HSE06 on r²SCAN geometries predicts that an In atom (bonded to 5 O at 2.09 to 2.13 Å) in amorphous In-Zn-O with In:Zn = 1:2 (quenched sample no. 3, free of defects) (remark: such values missed their lab check, which had only other elements; a learned potential made the glass) has an indium-115 quadrupolar coupling C_Q of 278 MHz.

r2SCAN meta-GGA gives an In atom (bonded to 5 O at 2.11 to 2.17 Å) in amorphous In-Zn-O with In:Zn = 2:1 (quenched sample no. 7, free of defects) (remark: such values missed their lab check, which had only other elements; a learned potential made the glass) an indium-115 quadrupolar coupling C_Q of 181 MHz and an electric-field-gradient (EFG) asymmetry η of 0.49.

r2SCAN meta-GGA gives an In atom (bonded to 4 O; to 5 O without the defect; 2.32 Å from the defect) at an O vacancy with one H 2.7 Å away (charge -1; as H on metal; the missing O was bonded to 1 In, 1 Ga and 1 Zn; the metals nearest to the vacant site are Ga at 1.6 Å, Zn at 1.7 Å, In at 2.3 Å, Zn at 3.2 Å and Zn at 3.7 Å) in amorphous In-Ga-Zn oxide (In:Ga:Zn = 5:1:6) (remark: such values missed their lab check, which had only other elements; a learned potential made the glass; it may ionize in a larger cell; metals trap two of the electrons, and in HSE06 such forms are almost never as stable as charge +1) an indium-115 quadrupolar coupling C_Q of -301 MHz and an electric-field-gradient (EFG) asymmetry η of 0.20.

r2SCAN meta-GGA predicts that an In atom (bonded to 5 O; 3.81 Å from the defect) at an O vacancy with one H 3.6 Å away (charge -1; as H on metal; the missing O was bonded to 1 In and 2 Ga; the metals nearest to the vacant site are In at 1.5 Å, Ga at 1.7 Å, In at 2.5 Å, Ga at 3.0 Å and Ga at 3.3 Å) in amorphous In-Ga-O with In:Ga = 1:2 (remark: such values missed their lab check, which had only other elements; a learned potential made the glass; metals trap two of the electrons, and in HSE06 such forms are almost never as stable as charge +1; the sign means little, as η is near 1) has an indium-115 quadrupolar coupling C_Q of -174 MHz and an electric-field-gradient (EFG) asymmetry η of 0.95.

LAK on r²SCAN geometries gives an In atom (bonded to 6 O; 3.69 Å from the defect) at an O vacancy holding two H (charge 0; as two H on metals; the missing O was bonded to 3 In and 1 Zn; nearest metals In at 2.0 Å, In at 2.1 Å, Zn at 2.5 Å, In at 2.6 Å and Zn at 3.2 Å) in a-InGaZnO (In:Ga:Zn = 2:1:3) (remark: such values missed their lab check, which had only other elements; a learned potential made the glass; the sign means little, as η is near 1) an indium-115 quadrupolar coupling C_Q of -182 MHz.

HSE06 on r²SCAN geometries predicts that an In atom (bonded to 5 O at 2.10 to 2.16 Å) in a-InGaZnO (In:Ga:Zn = 1:1:2) (quenched sample no. 7, free of defects) (remark: such values missed their lab check, which had only other elements; a learned potential made the glass) has an indium-115 quadrupolar coupling C_Q of 208 MHz.

HSE06 on r²SCAN geometries gives an In atom (bonded to 5 O; to 6 O without the defect; 3.89 Å from the defect) at interstitial H (charge -1; as a hydroxyl; nearest metals In at 2.5 Å, In at 2.6 Å, In at 2.6 Å, In at 2.7 Å and In at 3.0 Å) in amorphous-phase In2O3 (remark: such values missed their lab check, which had only other elements; a learned potential made the glass; it may ionize in a larger cell; metals trap two of the electrons, and in HSE06 such forms are almost never as stable as charge +1; includes a lasting rearrangement of the glass) an indium-115 quadrupolar coupling C_Q of 201 MHz.

HSE06 on r²SCAN geometries gives an In atom (bonded to 5 O and 1 H; to 5 O without the defect; 1.88 Å from the defect) at an O vacancy holding one H (charge -1; as H on metal; the missing O was bonded to 1 In and 2 Zn; nearest metals Zn at 1.6 Å, Zn at 1.8 Å, In at 1.8 Å, In at 2.8 Å and Zn at 2.8 Å) in a-InGaZnO (In:Ga:Zn = 1:1:4) (remark: such values missed their lab check, which had only other elements; a learned potential made the glass; metals trap two of the electrons, and in HSE06 such forms are almost never as stable as charge +1) an indium-115 quadrupolar coupling C_Q of 258 MHz.

r2SCAN meta-GGA gives an In atom (neighbours O at 2.05, 2.12, 2.14, 2.17, 2.23 and 2.63 Å; nearest metal In at 3.13 Å; 2.89 Å from the defect) at interstitial H (charge +1; as a hydroxyl; nearest metals In at 2.3 Å, In at 2.6 Å, In at 2.7 Å, In at 2.9 Å and In at 3.3 Å) in a-InGaZnO (In:Ga:Zn = 3:1:1) (remark: such values missed their lab check, which had only other elements; a learned potential made the glass; includes a lasting rearrangement of the glass) an indium-115 quadrupolar coupling C_Q of 209 MHz and an electric-field-gradient (EFG) asymmetry η of 0.69.

HSE06 on r²SCAN geometries predicts that an In atom (bonded to 4 O and 2 H; to 5 O without the defect; 1.83 Å from the defect) at an O vacancy holding two H (charge 0; as two H on metals; the missing O was bonded to 2 In and 2 Zn; nearest metals Zn at 2.1 Å, Zn at 2.1 Å, In at 2.2 Å, In at 2.8 Å and Zn at 3.2 Å) in amorphous In-Zn-O with In:Zn = 1:5 (remark: such values missed their lab check, which had only other elements; a learned potential made the glass) has an indium-115 quadrupolar coupling C_Q of 320 MHz.

LAK on r²SCAN geometries predicts that an In atom (bonded to 5 O; 3.96 Å from the defect) at an O vacancy holding one H (charge -1; as H on metal; the missing O was bonded to 1 In, 1 Ga and 1 Zn; nearest metals Zn at 1.9 Å, Ga at 1.9 Å, In at 2.2 Å, Ga at 3.2 Å and In at 3.7 Å) in a-InGaZnO (In:Ga:Zn = 3:2:1) (remark: such values missed their lab check, which had only other elements; a learned potential made the glass; metals trap two of the electrons, and in HSE06 such forms are almost never as stable as charge +1) has an indium-115 quadrupolar coupling C_Q of -287 MHz.

HSE06 on r²SCAN geometries gives an In atom (bonded to 6 O at 2.08 to 2.36 Å) (the higher in coupling of 2 such) in amorphous In-Ga-O with In:Ga = 2:1 (quenched sample no. 4, free of defects) (remark: such values missed their lab check, which had only other elements; a learned potential made the glass; the sign means little, as η is near 1) an indium-115 quadrupolar coupling C_Q of 137 MHz.